DFT results

LaFI2 (space group P6_3/mmc, hexagonal) was studied in rVV10, where its direction-averaged hole mass mh (harmonic mean) equals 0.735 m₀.

Within DFT (PBEsol), Al3Ga3P5As (space group P1, triclinic) is found to have a direction-averaged hole mass mh (harmonic mean) of 0.274 m₀, a Hill-averaged shear modulus GH of 47.59 GPa, a Young's modulus (Voigt–Reuss–Hill average) of 119.9 GPa, a maximum zone-centre vibrational frequency of the computational cell of 437.8 1/cm, an excess enthalpy over a mechanical mixture of C2 Ga6P5As and C2 Al6P5As of 3.968 meV per atom and a Hill-averaged Poisson ratio of 0.260.

Within EV93, Cs2KI3 (space group P-3m1, trigonal) is found to have a direction-averaged hole mass mh (harmonic mean) of 1.686 m₀.

Within r2SCAN+D3(BJ), a two-dimensional structure of ordered MoSSe0.5Te0.5 (space group C2/m, monoclinic) (1 layer thick) (remark: doubtful) is found to have a direction-averaged hole mass mh (harmonic mean) of 0.643 m₀.

ordered Cd0.5Mg0.375Zn0.125S0.25Te0.75 (space group Cm, monoclinic) was studied in r2SCAN meta-GGA, where its direction-averaged hole mass mh (harmonic mean) equals 0.353 m₀ and its excess enthalpy over a mechanical mixture of P3m1 Cd2Zn2STe3 and P3m1 Cd2Mg2STe3 equals -20.15 meV per atom.

Within DFT (PBEsol), RbTiSe2 (space group C2/c, monoclinic) (remark: doubtful: the gap is so narrow that the bands may be inverted) is found to have a direction-averaged hole mass mh (harmonic mean) of 2.889 m₀.

Na2LaSbTe2S2 (space group P2/m, monoclinic) was studied in HSEsol, where its direction-averaged hole mass mh (harmonic mean) equals 0.432 m₀, its Hill-averaged shear modulus GH equals 21.53 GPa, its Young's modulus (Voigt–Reuss–Hill average) equals 53.57 GPa, its maximum zone-centre vibrational frequency of the computational cell equals 231.1 1/cm, its Hill-averaged Poisson ratio equals 0.244 and its polycrystalline longitudinal sound velocity equals 3.731 km/s.

GaAl2P2Sb (space group I-4m2, tetragonal) was studied in r2SCAN meta-GGA, where its direction-averaged hole mass mh (harmonic mean) equals 0.252 m₀.

Within r2SCAN meta-GGA, CsK4H5 (space group C2/m) is found to have a direction-averaged hole mass mh (harmonic mean) of 1.666 m₀.

Within r2SCAN+rVV10, PbO (space group Pnma) is found to have a direction-averaged hole mass mh (harmonic mean) of 1.893 m₀.

InGaS3 (space group Cc, monoclinic) was studied in DFT (PBEsol) (remark: doubtful), where its direction-averaged hole mass mh (harmonic mean) equals 0.669 m₀.

Within r2SCAN meta-GGA, ZnSnO3 (space group R-3c) is found to have a direction-averaged hole mass mh (harmonic mean) of 2.155 m₀ and a median energy of optical excitations of 9.162 eV.

MgBeCdSe3 (space group Cc, monoclinic) was studied in mTASK, where its direction-averaged hole mass mh (harmonic mean) equals 0.676 m₀.

YTaN2O (space group Pnma, orthorhombic) was studied in r2SCAN+rVV10, where its direction-averaged hole mass mh (harmonic mean) equals 0.324 m₀.

BeTlCl3 (space group C2/m, monoclinic) was studied in DFT (PBEsol) (remark: doubtful), where its direction-averaged hole mass mh (harmonic mean) equals 1.648 m₀.

Ga4Se3S (space group C2/m) was studied in r2SCAN+rVV10, where its direction-averaged hole mass mh (harmonic mean) equals 0.354 m₀.

Within rVV10, MgS2C2O6F6 (space group R-3) (remark: doubtful) is found to have a direction-averaged hole mass mh (harmonic mean) of 7.070 m₀.

Ga2GeSe (space group I-42d) was studied in r2SCAN meta-GGA (remark: doubtful), where its direction-averaged hole mass mh (harmonic mean) equals 0.131 m₀.

Within HSE06 hybrid DFT, In2Al8N8SbAs (space group P-4, tetragonal) is found to have a direction-averaged hole mass mh (harmonic mean) of 2.015 m₀ and an excess enthalpy over a mechanical mixture of I-4 InAl4N4As and I-4 InAl4N4Sb of 5.731 meV per atom.

In3Ga3Se4Te2 (space group Cm) was studied in rev-vdW-DF2 (remark: doubtful: the gap is so narrow that the bands may be inverted), where its direction-averaged hole mass mh (harmonic mean) equals 0.115 m₀.

ordered Cs0.25Rb0.75BrF (space group Amm2, orthorhombic) was studied in r2SCAN meta-GGA (remark: doubtful), where its direction-averaged hole mass mh (harmonic mean) equals 2.361 m₀.

K2Ag2ZrTe4 (space group C222, orthorhombic) was studied in r2SCAN meta-GGA, where its direction-averaged hole mass mh (harmonic mean) equals 0.665 m₀, its Hill-averaged shear modulus GH equals 7.52 GPa, its Young's modulus (Voigt–Reuss–Hill average) equals 20.12 GPa, its Hill-averaged Poisson ratio equals 0.338, its polycrystalline longitudinal sound velocity equals 2.521 km/s and its polycrystalline transverse sound velocity equals 1.248 km/s.

Within rVV10, HfTeSe4 (space group P2/m) is found to have a direction-averaged hole mass mh (harmonic mean) of 0.240 m₀.

Within DFT (PBEsol), Sc2In2Al2GaN7 (space group Cm, monoclinic) is found to have a direction-averaged hole mass mh (harmonic mean) of 0.955 m₀.